Calculated properties

Calculations on K$_4$SeTe$_3$ (Pm) with PBEsol yield a calculated smallest valence-to-conduction band gap at the same k-point of 0.847 eV.
With HSE06, we obtain for monoclinic CaGe$_2$O$_5$ (-1.2% biaxial strain in the (100) plane) a calculated smallest valence-to-conduction band gap at the same k-point of 4.867 eV.
Calculations on Ag$_3$C$_6$LiNa$_2$ (R32) with HSE06 (remark: doubtful: two programs disagree under PBEsol) yield a calculated smallest valence-to-conduction band gap at the same k-point of 3.647 eV and a median ħω of optical transitions of 7.564 eV.
Calculations on epsilon-I$_4$Te (+2.4% biaxial strain in the (001) plane, other dimensions held) with r2SCAN+D4 yield a calculated smallest valence-to-conduction band gap at the same k-point of 2.131 eV.
With HSE06+D3, we obtain for C$_6$Cl$_2$N$_2$S$_4$ (P2$_1$/c) a calculated smallest valence-to-conduction band gap at the same k-point of 1.593 eV and a harmonic average of the effective mass of holes over crystal directions of 4.320 m₀.
With HSE06+D3(BJ), we obtain for C$_6$H$_8$Al$_2$O$_4$ (P-1) (at 4.5 GPa) a calculated smallest valence-to-conduction band gap at the same k-point of 4.164 eV.
Calculations on O$_3$SiSn (Cmcm) with r²SCAN yield a calculated smallest valence-to-conduction band gap at the same k-point of 0.241 eV.
Calculations on cotunnite HfO$_2$ (+1% uniaxial strain along [010]) with GW (G0W0@HSE06) yield a calculated smallest valence-to-conduction band gap at the same k-point of 5.335 eV and a median ħω of optical transitions of 10.84 eV. Experimentally, unstrained HfO2 (phase not stated) has a smallest direct gap of 5.9 eV.
With r²SCAN, we obtain for AsHgP (R3m) a calculated smallest valence-to-conduction band gap at the same k-point of 1.471 eV.
With SCAN, we obtain for AlGaInN$_3$ (P3m1) a calculated smallest valence-to-conduction band gap at the same k-point of 1.135 eV.
With GW (G0W0@PBE), we obtain for AsS$_3$Tl$_3$ (R3m) (-0.8% biaxial strain in the (0001) plane) a calculated smallest valence-to-conduction band gap at the same k-point of 1.291 eV.
Calculations on Ag$_2$S (Cmcm) with OFR2 yield a calculated smallest valence-to-conduction band gap at the same k-point of 1.251 eV. As measured, Ag2S (P21/c) has a band gap of 1.1 eV.
With vdW-DF-cx, we obtain for ScZrTaO6 (P42nm) (+2.25% shear strain between [001] and [110]) a calculated smallest valence-to-conduction band gap at the same k-point of 3.396 eV.
With CAM-B3LYP, we obtain for BaSr3Zr4O12 (P-42m) a calculated smallest valence-to-conduction band gap at the same k-point of 8.361 eV.
Calculations on C$_{14}$H$_8$ClNO$_2$ (P2$_1$2$_1$2$_1$) (at 4.5 GPa) with LDA yield a calculated smallest valence-to-conduction band gap at the same k-point of 1.556 eV.
Calculations on S$_2$Se$_4$Ti$_2$W (P3m1) (on the lattice of WMo2S2Se4) with HSEsol yield a calculated smallest valence-to-conduction band gap at the same k-point of 0.735 eV.
With HSE06, we obtain for NaCaIrH6 (P4/nmm) a calculated smallest valence-to-conduction band gap at the same k-point of 4.798 eV.
Calculations on KO$_2$Y (P6$_3$/mmc) (at 10 GPa) with r2SCANh yield a calculated smallest valence-to-conduction band gap at the same k-point of 5.733 eV.
With DD-PBE0, we obtain for hexagonal La$_2$O$_3$ (P-3m1) (+2.4% shear strain between [0001] and [1-100]) a calculated smallest valence-to-conduction band gap at the same k-point of 5.820 eV. As measured, La2O3 (C-form, Ia-3) has an optical gap of 5.6 eV (film, onset of strong absorption, UV absorption edge).
With PBEsol, we obtain for BaScCuTe2Se (Cmc21) a calculated smallest valence-to-conduction band gap at the same k-point of 0.406 eV.
Calculations on InGaAl6Sb8 (Cm) with r2SCAN0 yield a calculated smallest valence-to-conduction band gap at the same k-point of 2.050 eV.
Calculations on C$_3$H$_3$BrN$_2$O$_3$ (P2$_1$/m) (-0.5% biaxial strain in the (100) plane) with HSE06+D3 yield a calculated smallest valence-to-conduction band gap at the same k-point of 4.300 eV, an elastic strain energy of 0.099 meV atom⁻¹ and an average in-plane stress (tensile positive) of -0.125 GPa.
With HSE06, we obtain for AuKO$_8$Se$_2$ (P-1) a calculated smallest valence-to-conduction band gap at the same k-point of 3.940 eV and a median ħω of optical transitions of 9.309 eV.
Calculations on C22H18Cl2N2Pd (P-1) (at 2 GPa) with MN15 yield a calculated smallest valence-to-conduction band gap at the same k-point of 5.538 eV.